{"formula": "Pb2GaF7", "sg": "Fm-3m", "xc": "r²SCAN", "E_f [eV atom⁻¹]": -2.16}
{"formula": "NbNS", "sg": "P2_1/m", "xc": "r2SCAN+rVV10", "static dielectric constant": 57.7}
{"formula": "VBO4", "sg": "I-4", "xc": "r²SCAN", "volumetric mass density [g cm⁻³]": 2.49, "energy relative to competing phases [meV/atom]": 15, "atomization energy per atom [eV atom⁻¹]": 6.19}
{"formula": "K2TiMoO6", "sg": "R3m", "xc": "r2SCAN, static, by perturbation theory", "powder average of the second-order non-linear coefficient d at zero frequency [pm/V]": 24.21, "maximum static SHG coefficient for parallel polarizations [pm/V]": 32.14}